{"formula": "the reaction Ru(CH3)Cp(CO)2* → Ru(CH3)(CO)2* + (Cp)* on Ru(0001)", "xc": "harmonic transition-state theory on rev-vdW-DF2", "remark": "this method missed its lab check on barriers; a ligand is bound by another atom than usual; it probably has a faster way to split; DFT didn't follow the whole path", "base-10 logarithm of the per-site reverse rate constant in s⁻¹ at 300 °C and unit coverages": -3.2}
{"formula": "reaction Rh(EtCp)(cod)* → Rh(cyclo[C(CHCH3)CHCHCHCH])(cod)* + H* on Rh(111)", "case": "cod: 1,5-cyclooctadiene", "xc": "harmonic transition-state theory on r2SCAN+rVV10//rev-vdW-DF2", "remark": "the same calculation in rev-vdW-DF2 missed its lab check on barriers; an adsorbate's ring lies on the surface, and has nearly left its metal; the slab's lower magnetic state isn't used", "base-10 logarithm of the per-site reverse rate constant in s⁻¹ at 300 °C and unit coverages": -6.8}
{"formula": "the reaction SiH3OC(CH3)(CHC(CH3)(O))* → SiH2OC(CH3)(CHC(CH3)(O))* + H* on Ir(100)", "xc": "harmonic transition-state theory on optB88-vdW//rev-vdW-DF2", "remark": "the same calculation in rev-vdW-DF2 missed its lab check on barriers; it probably has a faster way to split; the saddle is mainly another motion than the bond's breaking", "base-10 logarithm of the per-site reverse rate constant in s⁻¹ at 300 °C and unit coverages": -4.8, "log10 of the reactive sticking coefficient at 300 °C": 0.0}
{"formula": "reaction NO* → N* + O* on Al/Cu-terminated θ-CuAl2(101)", "xc": "harmonic transition-state theory on optB88-vdW//rev-vdW-DF2", "remark": "the same calculation in rev-vdW-DF2 missed its lab check on barriers; the surface itself rearranges", "base-10 logarithm of the per-site reverse rate constant in s⁻¹ at 300 °C and unit coverages": -16.5}